Simulation summary

Task: estimate the r2SCAN on r2SCAN+rVV10 geometries result for a free-standing (101) film of 6 cation layers cut from tetragonal (P42/nmc) Hf0.5Zr0.5O2 (indexed on a 3.6 × 3.6 × 5.2 Å cell, Hf and Zr in alternate planes, with 2 H2O taken up on each face, doped with 1 La for Hf and 1 interstitial H per 45 Å² cell, dopants in the second cation layer at the face with the higher vacuum level before doping) (remark: not checked against measurements; sensitive to the arrangement of H).
Answer: doping-induced change in the vacuum-level step (face with the higher undoped vacuum level minus face with the lower) -0.35 eV